## Be at an Pd site in a-Pd₈₀Si₂₀, arithmetic mean over sites
RPBE on r2SCAN geometries results
remark: not checked against measurements; a learned potential made the glass; some hops differ from the host atom's; only 2 sites gave a value; sites were chosen for an easy hop of the host's atom
E_bind to an adjacent Pd vacancy (> 0 for attraction): -0.15 eV